DFT results

c-elemental silicon, Rhᵢ defect, charge 0, spin 1/2, about C2v symmetry, nucleus: Si with 4 Si at 2.35 to 2.36 Å, 4.44 Å from the atom with the most spin, mean of 4 alike
functional: HSE06
remark: sensitive to the k-mesh
net spin within the atom's Voronoi cell: 0.013 electrons
local s-channel spin population (PAW-sphere projection): 0.002 electrons
p-projected spin magnetization within the atom's PAW sphere: 0.005 electrons

4H-SiC (space group P63mc), F on C's site next to interstitial O, 4H polytype, charge 0, spin 1/2, on the quasi-cubic site of C, about Cs symmetry, nucleus: Si with 4 C at 1.88 to 1.89 Å, 2.91 Å from the atom with the most spin, mean of 2 alike
functional: PBEsol on HSE06 geometries
remark: probably depends on the cell's size
net spin within the atom's Voronoi cell: 0.003 electrons

monoclinic HfO2 (space group P21/c), Mg on Hf's site, charge -1, spin 1/2, about C1 symmetry, nucleus: Hf with 7 O at 2.04 to 2.23 Å, 2.23 Å from the atom with the most spin
functional: HSE06
remark: this charge is never the stable one
net spin within the atom's Voronoi cell: -0.011 electrons
p-projected spin magnetization within the atom's PAW sphere: -0.001 electrons
atomic d spin population ρd (PAW sphere): -0.011 electrons

beta-Si3N4 (space group P63/m), Sb on N's site, charge -3, spin 1/2, on the N site with 3 Si at a mean 1.74 Å, about C1 symmetry, nucleus: Si with 3 N at 1.82 to 1.84 Å and 1 Si at 2.40 Å, 3.04 Å from the atom with the most spin
functional: DD-PBE0 on HSE06 geometries
remark: this charge is never the stable one
net spin within the atom's Voronoi cell: 0.102 electrons

alpha-quartz silicon(IV) oxide (space group P3₂21), Al_{Si}-C_{Si} complex, charge +1, spin 1, about C1 symmetry, nucleus: Si with 4 O at 1.59 to 1.68 Å, 4.41 Å from the atom with the most spin
functional: HSE06
net spin within the atom's Voronoi cell: -0.011 electrons
local s-channel spin population (PAW-sphere projection): -0.003 electrons
p-projected spin magnetization within the atom's PAW sphere: -0.009 electrons
atomic d spin population ρd (PAW sphere): -0.002 electrons